Simulation summary

La2C2I (C2/m) by r²SCAN => electrical resistivity due to phonon scattering at 300 K in the direction of highest conductivity, calculated with r²SCAN 26.91 μΩ cm, resistivity anisotropy ρ_max/ρ_min (r2SCAN) 35.99, Ziman resistivity ρe-ph at T = 77 K (r²SCAN) 8.71 μΩ cm, phonon-limited temperature coefficient of resistivity α (r2SCAN, 300 K) 0.409 % per K, Drude relaxation time at 300 K (r2SCAN) 8.2 fs, r2SCAN plasma frequency 3.09 eV
Ir2LaGe2 (I4/mmm) by PBEsol => logarithmic average phonon frequency ω_log 14.0 meV, electron–phonon coupling constant times mean square phonon energy 75 meV²
VCs3Se4 (I-43m) by HSE06 => theoretical Eg (direct) 2.33 eV
LiPS2 (Cc) by r²SCAN => volume 19.1 A^3/atom
Na2Sr2PbO5 (Cm) by r²SCAN => volume 14.9 A^3/atom
MgThH6 (R-3m) by r²SCAN => ρ 5.69 g cm⁻³, formation energy with respect to competing phases 34 meV atom⁻¹, crystal binding energy relative to isolated atoms 3.11 eV atom⁻¹
NaSCN (R3m) by HSE06 => electronic contribution to the dielectric constant 2.52, frequency of the softest optical mode at the Brillouin-zone center 66 cm⁻¹, highest zone-centre vibrational frequency including the LO shift 2182 cm⁻¹
SrTa2Cl12 (I-42d) by HSE06 => theoretical Eg 4.03 eV